{"compound": "La10Ge4N3", "space_group": "I4/mmm", "method": "DFT-r2SCAN", "elastic modulus c11 [GPa]": 137, "elastic modulus c12 [GPa]": 31.5, "elastic modulus c13 [GPa]": 39.0, "elastic modulus c33 [GPa]": 130, "elastic modulus c44 [GPa]": 26.1, "elastic modulus c66 [GPa]": 34.1}
{"compound": "monoclinic K2Na2Se4Th", "space_group": "C2/m", "method": "r2SCAN+rVV10 shifted to the HSE06 gap", "direct-transition absorption onset at α = 1 × 10⁴ cm⁻¹ [eV]": 3.17, "calculated absorption onset relative to the band gap [eV]": 0.17, "direct-transition absorption onset at α = 10 × 10⁴ cm⁻¹ [eV]": 3.70, "α_dir(589 nm) [per μm]": 0.00, "limiting efficiency of a 0.5-micrometre-thick solar cell based on the direct absorption spectrum [%]": 2.8}